The (11-20) surface of KSrSb in P63/mmc (11.5 Å film) was studied in HISS (remark: doubtful: it includes the strain energy of another functional's geometry), where its surface energy σ equals 0.48 J/m2.
the (11$\bar{2}$0) Ba$_{2}$PtPdGa$_{6}$ surface in R$\bar{3}$m (13.1 Å thick) was studied in WC (remark: doubtful: it includes the strain energy of another functional's geometry), where its surface energy σ equals 0.88 J/m2.
Within PBEsol, the (100) Ni$_{7}$GaP$_{2}$ surface in I4/mmm (7.2 Å thick) is found to have a surface energy σ of 1.95 J/m2.
the (110) Mg$_{2}$La$_{8}$In surface in C2/m (10.4 Å thick) was studied in PBEsol, where its surface energy σ equals 0.93 J/m2.
Within PBEsol, the (10$\bar{1}$0) Pd$_{5}$Zn surface in P$\bar{6}$2m (4.1 Å thick) is found to have a surface energy σ of 1.97 J/m2.
Within MEAM (force field), the (001) surface of Co6Cu in C2/m (22.0 Å film) is found to have a surface energy σ of 2.12 J/m2.
The (10-10) surface of Nb4V2C3 in P31m (18.2 Å film) was studied in HSE06 (remark: doubtful: it includes the strain energy of another functional's geometry), where its surface energy σ equals 3.29 J/m2.
Within HSE06, the (0001) Mg$_{4}$In$_{3}$ surface in P6$_{3}$/m (5.3 Å thick) (remark: doubtful: it includes the strain energy of another functional's geometry) is found to have a surface energy σ of 0.50 J/m2.
Within vdW-DF3-opt2, the (001) KLiCu$_{2}$Br$_{4}$ surface in I222 (8.3 Å thick) (remark: doubtful: it includes the strain energy of another functional's geometry) is found to have a surface energy σ of 0.17 J/m2.
Within SevenNet-l3i5 (machine-learned potential), the (100) Cs$_{2}$OsCl$_{5}$Br surface in I4mm (10.9 Å thick) is found to have a surface energy σ of 0.07 J/m2.
Within SCAN+rVV10, the (11$\bar{2}$0) InAl$_{3}$As$_{3}$Sb surface in R3m (6.3 Å thick) (remark: doubtful: it includes the strain energy of another functional's geometry) is found to have a surface energy σ of 0.80 J/m2.
Within LDA, a (001)-oriented surface of SrTeO$_{4}$ (strontium tellurate) in P2/c (10.6 Å thick) (remark: doubtful: it includes the strain energy of another functional's geometry) is found to have a surface energy σ of 0.89 J/m2.
Within PET-OMat-S (machine-learned potential), the (110) Hf$_{4}$Mn surface in I4/m (10.9 Å thick) is found to have a surface energy σ of 1.32 J/m2.
the (010) In$_{2}$AlNP$_{2}$ surface in Imm2 (9.8 Å thick) was studied in r2SCAN, where its surface energy σ equals 0.89 J/m2.
Within vdW-DF3-opt2, the (110) ScHfGe$_{4}$ surface in Amm2 (8.0 Å thick) (remark: doubtful: it includes the strain energy of another functional's geometry) is found to have a surface energy σ of 1.46 J/m2.
the (001) Pt$_{4}$AuSn surface in P2$_{1}$/m (20.8 Å thick) was studied in r2SCAN, where its surface energy σ equals 1.11 J/m2.
The (10-11) surface of Ti4C in R-3m (5.1 Å film) was studied in HSE06 (remark: doubtful: it includes the strain energy of another functional's geometry), where its surface energy σ equals 2.11 J/m2.
the (001) RhSn$_{4}$ surface in I4$_{1}$/acd (11.6 Å thick) was studied in vdW-DF3-opt2 (remark: doubtful: it includes the strain energy of another functional's geometry), where its surface energy σ equals 0.69 J/m2.
The (001) surface of CeSb in Fm-3m (15.7 Å film) was studied in PBEsol+SOC (remark: doubtful), where its surface energy σ equals 0.68 J/m2.
Within PET-OMat-S (machine-learned potential), the (001) surface of Ta2W in Cmcm (9.2 Å film) is found to have a surface energy σ of 2.57 J/m2.
Within HSE06, the (10-10) surface of Y3ZnGa2 in P-3m1 (4.3 Å film) (remark: doubtful: it includes the strain energy of another functional's geometry) is found to have a surface energy σ of 1.19 J/m2.
the (100) AgCuSn surface in I4/mmm (8.2 Å thick) was studied in HSE06 (remark: doubtful: it includes the strain energy of another functional's geometry), where its surface energy σ equals 0.72 J/m2.
Within PBEsol, the (100) surface of TiVAl2 in I4/mmm (7.7 Å film) is found to have a surface energy σ of 1.93 J/m2.
Within r2SCAN, the (010) Mn$_{2}$Ag$_{2}$AlS$_{6}$ surface in C2/m (10.1 Å thick) (remark: doubtful: it includes the strain energy of another functional's geometry) is found to have a surface energy σ of 0.36 J/m2.